Computed values

C2 I4 O2 Pt2 in C2/c, monoclinic ((001) plane strained biaxially by -0.75%) was studied in HSE06+D3(BJ) (remark: doubtful), where its CBM effective mass equals 1.65 m_0.
Within r2SCAN, tristrontium aluminate in I4/mmm, tetragonal is found to have a CBM effective mass of 0.61 m_0.
Within r2SCAN, Cs2 I6 Li1 Y1 in Fm-3m, cubic (uniaxial strain ε = -1% along [110]) is found to have a CBM effective mass of 0.98 m_0.
Within rMGGAC, AgBSi4N4 in P-43m is found to have a CBM effective mass of 0.49 m_0.